{"formula": "CrScTeO6", "sg": "P-31c, No. 163", "case": "evaluated at temperature T = 300 K", "xc": "r²SCAN+U", "phononic part of the thermal conductivity for heat flow along the crystallographic a axis [W/(m·K)]": 16, "phonon thermal conductivity along b [W/(m·K)]": 16, "lattice thermal conductivity along the c axis [W/(m·K)]": 11}
{"formula": "Cu2Sr3O5", "sg": "Immm, No. 71", "case": "evaluated at temperature T = 600 K", "xc": "r2SCAN", "phonon thermal conductivity (κph) [W/(m·K)]": 3.6, "lattice thermal conductivity without isotope scattering [W/(m·K)]": 3.6, "lattice contribution to the thermal conductivity with 100 nm grains [W/(m·K)]": 2.8, "lattice thermal diffusivity (D_lat) [mm²/s]": 1.3, "constant-volume heat capacity [MJ/(m³ K)]": 2.85, "specific-heat-weighted anharmonic phonon linewidth in percent of frequency": 5.4}
{"formula": "NaGdMgWO6", "sg": "P21", "case": "at 600 K", "xc": "r2SCAN", "phononic part of the thermal conductivity for heat flow along the crystallographic a axis [W/(m·K)]": 2.3, "phonon thermal conductivity along b [W/(m·K)]": 2.4, "lattice thermal conductivity along the c axis [W/(m·K)]": 2.0}
{"formula": "In3CuSb2Te2", "sg": "P-4m2, No. 115", "case": "evaluated at temperature T = 600 K", "xc": "r²SCAN+rVV10", "phonon thermal conductivity (κph) [W/(m·K)]": 2.9, "lattice thermal conductivity without isotope scattering [W/(m·K)]": 2.9, "lattice contribution to the thermal conductivity with 100 nm grains [W/(m·K)]": 1.8, "lattice thermal diffusivity (D_lat) [mm²/s]": 2.3, "constant-volume heat capacity [MJ/(m³ K)]": 1.27, "specific-heat-weighted anharmonic phonon linewidth in percent of frequency": 3.7}